Simulation summary

[r2SCAN+SOC] Pt2B (P63/mmc, #194), +2.25% shear strain between [0001] and [11-20]: density of states within about 0.2 eV of the Fermi level = 0.546 states/eV per atom, energy relative to the unstrained cell = -0.457 meV/atom, shear stress = -0.356 GPa
[DFT-r2SCAN] Zn2Hf2BiSb (Imma, #74): density = 10.46 g/cm³, mean distance to the nearest neighbour = 2.821 Å, lattice constant a = 6.130 Å, lattice constant b = 6.131 Å, lattice constant c = 13.83 Å, mean distance from Bi to its 9 nearest neighbours = 3.053 Å
[PET-OMat-S (machine-learned potential)] V2Au (C2/m, #12), -0.8% uniaxial strain along [001]: volume = 15 Å³ per atom
[BEEF-vdW] Hg4Zn3Se2Te5 (R3m) (remark: without LO-TO splitting): top optical phonon = 199 cm⁻¹
[SevenNet-0 (machine-learned potential)] KMgN3O6 (R3, #146): shear modulus (Hill average) = 9.67 GPa, Young's modulus (Hill average) = 25.32 GPa, elastic constant C11 = 31.27 GPa, elastic constant C12 = 14.58 GPa, elastic constant C13 = 18.16 GPa, elastic constant C33 = 36.10 GPa
[RPA@r2SCAN] copper(I) cyanide (P6mm, #183): energy of formation = 0.3 eV per atom [experiment: CuCN (phase not stated): formation enthalpy = 96.2 kJ/mol (298 K)]
[DFT-r2SCAN] Li2GeSe2Te (Imm2), +3% biaxial strain in the (001) plane (remark: doubtful): mean electronic relative permittivity = 5.938, long-wavelength refractive index (mean over directions) = 2.437
[HISS+SOC] Cd2Zn3Se3Te2 (R3m), -0.5% biaxial strain in the (11-20) plane: calculated smallest direct gap = 0.970 eV, energy relative to the unstrained cell = 0.430 meV/atom, mean in-plane stress, positive in tension = -0.504 GPa
[BLYP] V2PdN (R3m): density of states within about 0.2 eV of the Fermi level = 0.786 states/eV per atom, mean Fermi velocity = 2.743 10⁵ m/s
[DFT (LDA)] HfZr2NbN4 (Pmmm, #47): density of states within about 0.2 eV of the Fermi level = 0.335 states/eV per atom
[DFT-PBEsol] Na2TlInBr4 (P2/m, #10) (remark: without LO-TO splitting): top optical phonon = 150 cm⁻¹
[DFT-r2SCAN] ordered Ge0.5Si0.5C (R3m, #160), at 15 GPa: volume = 11 Å³ per atom
[DFT-PBEsol] ScMo5 (C2/m, #12), +0.75% biaxial strain in the (001) plane: density of states within about 0.2 eV of the Fermi level = 0.675 states/eV per atom, energy relative to the unstrained cell = 2.217 meV/atom, mean in-plane stress, positive in tension = 2.981 GPa
[DFT-PBEsol] ZrPdGe2 (P4/nmm) (remark: without LO-TO splitting): top optical phonon = 239 cm⁻¹
[DFT-r2SCAN] Cd2HgZnSe4 (Cm, #8), -1.6% biaxial strain in the (001) plane: energy relative to the unstrained cell = 2.805 meV/atom, mean in-plane stress, positive in tension = -1.032 GPa
[DFT-PBEsol] tetragonal molybdenum dioxide: lowest optical phonon at the zone centre (negative if imaginary) = 145.6 cm⁻¹